{"formula": "2×1 reconstruction of the clean Si(001) surface", "case": "reaction Ge2H6(g) → Ge2H5* + H* (dissociative adsorption) at neighbouring atoms of two dimers in one row (bare Si and bare Si), 2.36 nm² cell", "xc": "RPBE//r2SCAN+rVV10", "remark": "not checked against measurements", "adsorption energy before reaction (negative if bound) [eV]": 0.07, "reaction energy (from the separated reactants to the product) [eV]": -1.61}
{"formula": "a-SiO2 surface, OH coverage 4.1 nm⁻²", "case": "etch step (*O)3SiF + HF(g) → (*O)2SiF2 + *OH (HF breaking the Si-O back bond), at a site where one Si atom starts bonded to F at 1.58, O at 1.60, O at 1.61, O at 1.63 Å, 1.45 nm² cell", "xc": "r2SCAN+rVV10", "remark": "not checked against measurements; one patch of a glass that a learned potential made; one site of one small amorphous model; the reference surface relaxed to a lower form; the surface is metastable, as it has a lower form", "adsorption energy before reaction (negative if bound) [eV]": -0.49, "reaction energy (from the separated reactants to the product) [eV]": -1.38}